First-principles data

one Ne atom on free-standing monolayer 1H-MoS2 with a vacancy of one Mo and three of its S neighbours (cut from the upper face), activated complex for permeation by rev-vdW-DF2 on r2SCAN+rVV10 geometries (remark: the defect has reconstructed, with an atom moved to another site) -> largest antiparallel local magnetic moment (magnitude, within the PAW sphere) 0.19 μB, max. local moment magnitude (PAW sphere) 0.20 μB
gaseous Ru(CO)3(CNMe), name: tricarbonyl(methyl isocyanide)ruthenium by binary-encounter-Bethe (BEB) theory on G0W0 levels//ωB97X-D3(BJ) (remark: not checked against measurements) -> total electron-impact ionization cross section at 8 eV 0.192 Å², total electron-impact ionization cross section at 10 eV 1.23 Å², total electron-impact ionization cross section at 12 eV 2.38 Å², total electron-impact ionization cross section at 15 eV 4.13 Å², total electron-impact ionization cross section at 20 eV 8.56 Å², total electron-impact ionization cross section at 30 eV 15.3 Å²
monoclinic (P21/c) Hf0.25Zr0.75O2 with Y on 6.25% of the cation sites and compensating vacancies on 1.56% of the O sites, stress-free, one quasi-random Zr23Hf7Y2O63 cell by r2SCAN+rVV10 -> effective coordination number of oxygen 3.4, average length of bonds to O 2.141 angstrom
TaN(001)–amorphous Al2O3–TaN(001) junction with O added at an areal density of 4.8 nm⁻², N atom (bonded to 6 Ta at 2.18 to 2.29 Å; 3.2 Å from the defect's centre; 4.4 Å into the electrode from the electrode's outer plane) at an N vacancy (4.4 Å into the electrode from the electrode's outer plane) in a stack by PBEsol ΔSCF on r2SCAN geometries (remark: atoms' shifts narrowly missed their lab check; one small model of the interface; the stack has a lower, rebuilt form) -> N 1s XPS peak position in binding energy (E_F = 0, calibrated to one measured peak) 398.07 eV, N 1s BE shift vs. the mean BE inside the defect-free electrode -0.36 eV, N 1s initial-state shift with respect to the average binding energy in the electrode interior of the defect-free stack -0.28 eV, final-state shift ΔE_final(N 1s) from the defect-free electrode-interior average -0.08 eV
amorphous gallium-zinc oxide (1:5 Ga:Zn), O atom (bonded to 1 Ga and 2 Zn; 2.73 Å from the defect) at interstitial H (charge -1; as H on metal; nearest metals Zn at 1.6 Å, Zn at 1.7 Å, Zn at 2.5 Å, Zn at 3.0 Å and Ga at 3.0 Å) by LAK on r2SCAN geometries (remark: such values missed their lab check; a learned potential made the glass; usually not the lowest form at this charge; includes a lasting rearrangement of the glass) -> ¹⁷O QCC (C_Q) 4.57 MHz
clean (010) face of orthorhombic NiSi (Pnma, shortest axis b), C atom (bonded to 3 H and N; one of 2 alike) of intact adsorbed SiH3(NMe2), coverage = 0.89/nm2 by r2SCAN+rVV10 (remark: the thin slab distorts; the surface is metastable, as it has a lower form) -> bond length d(C-H) 1.09 angstrom, bond length d(C-N) 1.48 angstrom, vertical position with respect to the top non-H surface atom prior to adsorption 2.5 angstrom
PbZr0.5Ti0.5O3(001) thin-film capacitor (polar tetragonal P4mm phase) with Ni-terminated NiAl(001) electrodes at zero bias (short circuit), 16 cation planes thick, ending in (Zr,Ti)O2 below and PbO above, ordered alloy, CsCl-type NiAl strained to fit the film, abrupt single-domain model, polarized toward the top interface by RPBE on r2SCAN+rVV10 geometries (remark: the same calculation in HSE06 missed its lab check) -> electron Schottky barrier height with polarization pointing away from the interface 1.20 eV, electron Schottky barrier height with polarization pointing toward the interface 0.56 eV, Φ_p (P pointing away from the interface) 1.29 eV, p-type Schottky barrier with polarisation pointing towards the interface 1.93 eV
protolytic elimination of HF from HfH3F + H2 to form HfH4 in the gas phase by ωB97X-D3(BJ) -> ΔS_rxn at 298 K and 1 bar 8.7 J/(mol K), change in zero-point energy on reaction 6.2 kJ/mol
baddeleyite (zirconium oxide), pair made of substitutional La on the Zr site and the H interstitial (La_Zr–H_i), charge -1, spin 1/2, about C1 symmetry, nucleus: Zr with 7 O at 2.09 to 2.27 Å, 3.32 Å from the atom with the most spin by HSE06 hybrid DFT (remark: hardly checked against measurements for such a metal; this charge is never the stable one; the orbital term is left out, and may be large; the isotropic part lacks core polarization) -> axial hyperfine parameter b of ⁹¹Zr (defined by A∥ = a + 2b) -5.26 MHz
S adsorbed on clean Rh(100), coverage 13.9 nm⁻², reaction H2S(g) → S(surface) + H2(g), 1.15 nm^2 surface supercell by r2SCAN+rVV10 (remark: this method missed its lab check; a rebuilt layer, which a real surface needn't reach; its electronic state is in doubt; r2SCAN+rVV10's magnetism here may be an artefact) -> mean reaction energy between zero coverage and this coverage -1.66 eV
GaN(10-10) with every top-layer Ga capped by one F and every top-layer N capped by one H, recoil ejection of F from the surface, topmost F, bonded to 1 surface Ga atom, initial velocity along the outward normal, 0.99 nm² supercell, T = 0 K by r2SCAN meta-GGA -> initial length of the F–Ga bond to the surface 1.78 angstrom, q_Bader of the kicked F (before the kick) -0.74 e, mean partial charge from Bader analysis on the gallium attached to it before momentum transfer 1.74 e
clean Mo(110) surface, N atom (bonded to 2 C and Mo, and to Mo of the surface; one of 2 alike) of intact adsorbed Mo(NtBu)2(NMe2)2, coverage = 0.65/nm2 by RPBE ΔSCF on r2SCAN+rVV10 geometries (remark: its lab check passed, but had no case like this; at best metastable, as a reacted form is lower) -> BE(N 1s) relative to the Fermi edge with single-line experimental calibration 398.58 eV